When the ligand transfer F* + AlH(CH3)2 → H* + AlF(CH3)2, which hands H to a top In atom (originally bonded to 3 O and 3 F) on In₂O₃(111) (bixbyite, Ia-3, fluorinated surface, 3.4 F/nm²) (1.78 nm² surface cell) is calculated with HSE06-D3(BJ)//r²SCAN+rVV10 (remark: not checked against measurements), the reaction energy at infinite separation of both reactants and products is -0.39 eV, the ΔE from separated reactants to adsorbed products, prior to desorption is -1.87 eV and the E_des(product) is 1.48 eV.
We ran harmonic transition-state theory on optB88-vdW//rev-vdW-DF2 on the elementary step SiHCl₃* → SiCl₃* + H* on tetragonal WSi₂(112) (Si termination) with CO pre-adsorbed at 9.6 per nm² (surface cell area 1.24 nm²) (remark: the same calculation in rev-vdW-DF2 missed its lab check on clean surfaces' barriers; the layer has a lower arrangement that the search missed; the barrier may be far too high, as the path may not begin at the reactant's lowest pose; the saddle has no imaginary mode on a rigid slab; a structure isn't fully relaxed; the surface itself rearranges; counts from the reactant's rearranged layer; the top may be too high, as its layer is in a higher form than the reactant's; the search may have missed a lower arrangement of the layer; may include a further rebuilding of the surface; the layer is metastable; the saddle is mainly another motion than the bond's breaking; may be too fast, as any rise to the separated fragments isn't counted) and found that its common logarithm of the reaction probability per surface collision from the gas phase at 300 °C, layer blocking not included is -13.6.
We ran rev-vdW-DF2 on substitutional H at a top-layer Al site of the Al/Ru-terminated RuAl(110) surface (H displaced to one side of the vacant site, energy includes forming the vacancy) and found that its height of H relative to the top atomic plane of the clean surface is 0.76 Å, its off-center displacement of H is 1.73 Å, its shortest H–Ru distance is 1.76 Å, its Bader charge on H is -0.23 e and its maximal displacement magnitude among host atoms is 0.22 Å.
We ran RPBE + transition-state theory with a kT/h prefactor on germanium dangling bond with two Ge neighbors and one O neighbor, near the interface between Ge(001) and SiO₂ (0.6 Å into the Ge from interface 1, total charge 0, reaction: Ge• + HCl → Ge-Cl + H) (remark: one path at one site in one model; a route with other bond changes is lower; the released atom ends up bonded, not free; an end point may not be fully relaxed; may include a change elsewhere in the stack; more than one step, with one saddle converged; not checked against measurements) and found that its log10(k_rev/s⁻¹) with zero-point energy correction at 125 °C is 8.0 and its log10(k_rev/s⁻¹) with zero-point energy correction at 400 °C is 10.2.
We ran PBEsol on the band of the Al-O stretch of OH bonded to two Al and Ru (one mode per cell) at the reacting site after the step Ru(chd)(CO)3 → Ru(chd)(CO)2* + CO (chd = 1,3-cyclohexadiene) on hydroxylated α-Al₂O₃(0001) (15.3 bridging OH/nm²) (cell area 1.4 nm²) (remark: not checked against measurements; the product may have lower forms; less sure, as it couples to atoms that were held) and found that its IR intensity per cell with the field normal to the surface is 4.1 km/mol.
We ran LAK on r²SCAN geometries on an O atom (bonded to 4 In at 2.13 to 2.23 Å) (the higher in coupling of 2 such) in amorphous indium-zinc oxide (5:1 In:Zn) (no defects, quench #3) (remark: such values missed their lab check; a learned potential made the glass) and found that its C_Q(¹⁷O) is 2.16 MHz.
When Sb substituting for one Ru atom in the first layer of the Ru(101̄1) surface is calculated with rev-vdW-DF2 (remark: this method missed its lab check on pure metals), the reaction energy of Sb-for-Ru substitution by SbH₃ gas, with 3/2 H₂(g) and solid Ru as by-products is -3.51 eV and the energy change on moving the impurity to this site from an equivalent site 4.4 Å below the surface is -3.01 eV.
When the recoil ejection of GaCl from the surface of reconstructed amorphous InGaZnO₄ with OH, then OH replaced by Cl at 5.2 per nm² (kick along the outward normal to the group GaCl as a whole with ligands that it shared with its neighbours, which has 3 Ga-O and 1 Cl-In bonds to the surface and whose Ga lies 3.27 Å below the highest atom, 1.16 nm² cell at 0 K, one trajectory after a recoil of 15.49 eV) is calculated with r²SCAN molecular dynamics (remark: a learned potential made the glass), the net spin moment inside the atomic spheres of the GaCl at 97.3 fs is 0.51 μB, the net spin moment inside the atomic spheres of the GaCl at 119.8 fs is 0.39 μB, the net spin moment inside the atomic spheres of the GaCl at 145.3 fs is 0.19 μB, the net spin moment inside the atomic spheres of the GaCl at 172.3 fs is 0.03 μB and the net spin moment inside the atomic spheres of the GaCl at 199.3 fs is 0.00 μB.
When an O atom (bonded to 1 In, 1 Ga and 1 Zn; to 2 In, 1 Ga and 1 Zn without the defect; 2.64 Å from the defect) at an O vacancy holding two H (charge 0; as two H on metals; the missing O was bonded to 2 In and 1 Ga; nearest metals In at 1.8 Å, Ga at 2.0 Å, In at 2.9 Å, Zn at 3.1 Å and In at 3.3 Å) in amorphous In-Ga-Zn oxide (In:Ga:Zn = 3:1:1) is calculated with r2SCAN (remark: such values missed their lab check; a learned potential made the glass; includes a lasting rearrangement of the glass), the C_Q(¹⁷O) is 5.39 MHz and the quadrupolar asymmetry parameter η_Q is 0.24.
We ran r²SCAN ΔSCF on HSE06 geometries on an O atom (bonded to 2 Si at 1.62 to 1.65 Å with an angle of 132°; 2.6 Å from the defect's centre; 6.3 Å into the amorphous SiO2 from the interface) at an O vacancy (charge 0; 4.9 Å into the amorphous SiO2 from the interface) in a stack of (001)-oriented monoclinic HfO₂ on amorphous SiO₂ (remark: atoms' shifts narrowly missed their lab check; one small model of the interface; includes this model's interface dipole) and found that its O 1s XPS chemical shift from the mean line inside the monoclinic HfO₂ layer of the defect-free stack is 1.63 eV.
When aqueous Si-O scission with the HF/H₃O⁺ pair as the etchant (SiF₃-OSi(OH)F₂ cluster for SiO₂) (3 extra explicit H2O, [preassociated etchant] = 1 M, associative mechanism) is calculated with ωB97M-V/SMD//B3LYP-D4 (remark: this method missed its lab check), the electronic energy of the post-reaction complex with respect to the separated reactants is -56.1 kJ/mol.
We ran r2SCAN on a Ga atom (bonded to 4 O; 2.84 Å from the defect) at an O vacancy with two H 4.2 and 7.2 Å away (charge +2; as one H on metal and a hydroxyl; the missing O was bonded to 3 Ga; the metals nearest to the vacant site are Ga at 1.9 Å, Ga at 2.2 Å, Ga at 2.3 Å, Ga at 3.0 Å and Ga at 3.0 Å) in amorphous indium-gallium oxide (1:5 In:Ga) (remark: such values missed their lab check; a learned potential made the glass) and found that its ⁷¹Ga NMR quadrupolar coupling parameter C_Q is -15.1 MHz and its quadrupolar asymmetry parameter η_Q is 0.44.
We ran r2SCAN on the Σ5 (210)[001] symmetric tilt GB in CsCl-type NiAl with Co on Al sites (segregant areal density 1.36 nm^-2) (remark: not checked against measurements) and found that its E_seg at the most stable site vs. the same site type in bulk NiAl (negative if bound) is -0.30 eV.
When the reaction Ir(C2H4)2(acac)* → Ir(CH3C(O)CC(CH3)O)(C2H4)2* + H* on Ir(111) precovered with 5.6 CO per nm² (1.61 nm² cell, acac: acetylacetonate) is calculated with harmonic transition-state theory on RPBE//rev-vdW-DF2 (remark: the barrier may be too high, as the path starts above the reactants' lowest state; may be too fast, as any rise to the separated fragments isn't counted), the common logarithm of the reaction probability per surface collision from the gas phase at 300 °C, layer blocking not included is -37.4.
When oxygen vacancy in amorphous indium–zinc oxide (In:Zn atomic ratio 1:1) (sample #6, 162 atoms) is calculated with HISS + transition-state theory with r²SCAN prefactors (remark: a learned potential made the glass; not checked against measurements), the log₁₀(D / cm² s⁻¹) in charge state +2 at 100 °C is -19.5, the log₁₀(D / cm² s⁻¹) in charge state +2 at 200 °C is -15.5 and the log₁₀(D / cm² s⁻¹) in charge state +2 at 300 °C is -12.9.
When an O atom (bonded to 2 In and 2 Zn; 3.09 Å from the defect) at interstitial H (charge -1; as H on metal; nearest metals Zn at 1.5 Å, Zn at 1.8 Å, Zn at 1.9 Å, Zn at 2.9 Å and Zn at 3.4 Å) in amorphous mixed oxide of indium, gallium and zinc in the atomic proportions 2:1:3 is calculated with HSE06 on r²SCAN geometries (remark: such values missed their lab check; a learned potential made the glass; usually not the lowest form at this charge; includes a lasting rearrangement of the glass), the C_Q(¹⁷O) is -1.41 MHz.